DFT results

Crystal, Space group, Case, Theory, Remark, Result
WCo4NiSi9, R3m, "V_Co^{×} (site 1 of 4), 45 atoms/cell", hybrid DFT (HSE06), -, DOS within ~0.4 eV of EF 0.253 states/eV per atom
CsHSe, -, "(100) film, about 10 Å thick (on the ordered crystal's own axes), with Tl for the outermost Cs", TASK, -, EA 1.50 eV
NbPt2Pd6, C2/m, -, DFT-PBEsol, -, V/N 14.8 Å³/atom
Pd6Au3In2Sb, Immm, "(001) surface, 12.9 Å film", DFT (r2SCAN), -, mean nearest-neighbour (NN) spacing 2.740 Å; slab thickness between the outermost nuclei 11.12 Å; separation of the closest pair of atoms 2.646 Å
Ba4BiI5, Immm, "V_Ba^{×} (6-fold site), 30 atoms/cell", hybrid DFT (HSE06), -, computed width of the largest electronic gap close to EF 1.013 eV; computed gap between the highest occupied and lowest unoccupied levels 0.778 eV; total magnetic moment per cell 2 μB; maximum spin magnetic moment on a single atom 0.591 μB
(010) Mg2HgSe3 surface, Cc, film thickness 12.7 Å, DFT-PBEsol, -, valence band maximum below the vacuum level 6.04 eV
Ti4C2SbP, P-6m2, "V_P^{×}, 32 atoms/cell", r²SCAN+SOC, -, DOS within ~0.4 eV of EF 0.518 states/eV per atom
Fe2Co2PtNi, P-3m1, "(10-10) surface, 14.0 Å film", BEEF-vdW, -, electron work function 4.60 eV
In3Al3P5As, P1, -, DFT (r2SCAN), -, computed width of the largest electronic gap close to EF 1.861 eV; computed gap between the highest occupied and lowest unoccupied levels 1.861 eV
Pd3NiSe6, R3, "Br_Se (site 1 of 2), 1-in-24 replacement", DFT (r2SCAN), doubtful, DOS within ~0.4 eV of EF 0.488 states/eV per atom
ScGa2Al3N6, P3m1, "Ga_Al^{×} (site 1 of 3), 36-atom supercell, referenced to the pure elements", AM05, doubtful: it includes the strain energy of another functional's geometry, energy of formation 1.64 eV
silica (SiO2), C2/m, "Fe_Si (site 1 of 3), 1-in-12 replacement", r²SCAN+rVV10, -, total magnetic moment per cell 4 μB; maximum spin magnetic moment on a single atom 3.080 μB
HfAsO4F, C2/m, "Cl_O (site 1 of 3), 1-in-16 replacement", M06-SX, -, computed width of the largest electronic gap close to EF 2.520 eV; computed gap between the highest occupied and lowest unoccupied levels 2.280 eV; total magnetic moment per cell 1 μB; maximum spin magnetic moment on a single atom 0.269 μB
Mn5Fe7Pd2Ni2, Pm, "V_Ni^{×} (next to 8 Fe and 4 Mn), 32 atoms/cell", DFT-PBEsol, doubtful, mean outward NN displacement Δr around the defect -0.033 Å; maximum atomic displacement in the host lattice 0.147 Å
(110) CaAuIn2 surface, Cmcm, film thickness 8.4 Å, DFT (r2SCAN), -, electron work function 3.09 eV
copper antimony disulfide (CuSbS2), P-1, "Ni_Cu (2-fold site), 1-in-8 replacement", DFT (r2SCAN), -, total magnetic moment per cell 1 μB; maximum spin magnetic moment on a single atom 0.803 μB
La2Rh5B4, Fmmm, "Co substituting for Rh (site 1 of 3), 1 in 15", DFT (r2SCAN), -, substitution energy E_sub 1.23 eV
Mn2GeI6, P-31m, -, rVV10, not the ground state; doubtful, harmonic average of the effective mass of holes over crystal directions 0.619 m_e
CoAuSn6, R-3, "Ag_Au, 1-in-4 replacement", optB88-vdW, doubtful: it includes the strain energy of another functional's geometry, substitution energy E_sub 0.57 eV
(11-20) MgHg2ZnTe4 surface, R3m, film thickness 9.0 Å, DFT (r2SCAN), -, valence band maximum below the vacuum level 5.41 eV
Zr2WTiTe8, C2/m, -, MS-B86bl, -, DOS within ~0.4 eV of EF 0.552 states/eV per atom
(110) Rb2IrO2F4 surface, C2/m, film thickness 20.7 Å, hybrid DFT (HSE06), "doubtful: the cells may be in different spin or electronic states, so their differences needn't come from the stated change", computed bandgap 1.73 eV
Li2BiSbTe4, P2/m, "Sb_Te^{×} (next to 2 Bi, 3 Li and 1 Sb), 32 atoms/cell", DFT (r2SCAN), -, mean outward NN displacement Δr around the defect 0.004 Å; maximum atomic displacement in the host lattice 0.181 Å
TaNiGa, F-43m, "V_Ni^{×}, 24 atoms/cell", hybrid DFT (HSE06), -, computed gap between the highest occupied and lowest unoccupied levels 0.083 eV